1. ZrTa₃Si₄ (Pmm2): MACE-MPA-0 (machine-learned potential) E_f -0.30 eV per atom
2. Sc₃InAlN₅ (R3m): SevenNet-0 (machine-learned potential) E_f -1.31 eV per atom
3. K₂AgTaS₄ (Fddd): GGA-PBE E_f -1.04 eV per atom
4. Ta3CN2 (Amm2): GGA-PBEsol E_f -1.02 eV per atom
5. WReO6 (P4/mmm): GGA-PBEsol (remark: doubtful: it includes the strain energy of another functional's geometry) E_f -1.95 eV per atom
6. Co₂Ni (P4/nmm): GGA-PBEsol E_f 0.00 eV per atom
7. Pd₃Zn₃SnGe (Pm): GGA-PBE (remark: doubtful: it includes the strain energy of another functional's geometry) E_f -0.32 eV per atom
8. Ba2TiSnO6 (Fm-3m): GGA-PBEsol E_f -2.77 eV per atom
9. Pb₂MgMoO₆ (C2/m): GGA-PBE E_f -1.78 eV per atom
10. ordered Ba₀.₅Sr₀.₅Sn₃ (Fm-3m): PET-MAD-S 1.6 (machine-learned potential) E_f -0.36 eV per atom
11. ordered GaTe₀.₅Se₀.₅ (P-6m2), ordered P-6m2 structure with 5% unlike-atom pairs: PBE+D3(BJ) E_f -0.41 eV per atom
12. InGa₂P₃ (P3m1): PET-MAD-S 1.6 (machine-learned potential) E_f -0.44 eV per atom
13. TiWMo₂S₈ (P3m1): PBE+D3(BJ) E_f -1.05 eV per atom
14. CuGaAsCl (I212121): PBE+D2 (remark: doubtful: it includes the strain energy of another functional's geometry) E_f -0.22 eV per atom
15. NbZrTi₂O₈ (I-4m2): PW91 (remark: doubtful: it includes the strain energy of another functional's geometry) E_f -2.92 eV per atom
16. Cr3NiAs4 (P-3m1): r²SCAN E_f -0.35 eV per atom